Crystal; Symmetry; System; Method; Remark; Result; experiment
Ti2CaO4; Cmcm; Al_Ti, site fraction 1/12; r2SCAN; -; "lattice constant a 3.070 Å; lattice constant b 9.670 Å; lattice constant c 9.980 Å; mean distance from the doped site to its 6 nearest neighbours 1.951 Å; change in volume per atom -0.920 %"; -
ZnTeO3; Pnma; -; HSE06; -; "density 6.491 g/cm³; mean distance to the nearest neighbour 1.931 Å; lattice constant a 5.994 Å; lattice constant b 7.586 Å; lattice constant c 5.423 Å; mean distance from Zn to its 6 nearest neighbours 2.187 Å"; ZnTeO3 (Pbca): density = 5.31 g/cm³ (experimental, not X-ray density)
Ga2Ca2Sr; I4/mmm; Ba_Sr, site fraction 1/5; HSE06; -; density of states within about 0.4 eV of the Fermi level 0.642 states/eV per atom; -
Zn2Pb3S2Te3; Cm; (0 1 0) slab, 6.1 Å slab; HSE06; -; calculated band gap 0.82 eV; -
Ag3TeSe3Br; R3m; S_Se, site fraction 1/12; HSE06; -; "calculated widest gap near the Fermi level 1.839 eV; calculated gap between filled and empty levels 1.839 eV"; -
Pt3SrBa3; R-3; -; PET-OMat-S (machine-learned potential); -; bulk modulus 28 GPa; -
Sr2V2O7 (strontium pyrovanadate); -; (110) film, roughly 12 angstroms thick, using the ordered phase's crystallographic axes, outermost oxygen atoms replaced by sulfur; HSE06; -; calculated band gap 3.55 eV; -
VCs2F4; I4/mmm; (0 0 1) slab, 14.6 Å slab; HSE06; not the ground state; ionization potential 2.12 eV; -
CdCl2; -; neutral Cl vacancy in a sheet, 36-atom cell; HSE06; -; "calculated widest gap near the Fermi level 3.031 eV; calculated gap between filled and empty levels 1.090 eV; net spin moment of the cell 1 μB; largest spin moment on one atom 0.063 μB"; -
Mn2Cl2BrI; Cm; -; LDA; -; largest spin moment on one atom 4.265 μB; -
Ba3SiO5 (tribarium silicate); I4/mcm; -; LDA; -; "calculated widest gap near the Fermi level 3.474 eV; calculated gap between filled and empty levels 3.474 eV"; -
Ge13Si; R3; -; AM05; doubtful: it includes the strain energy of another functional's geometry; formation energy 0.00 eV per atom; -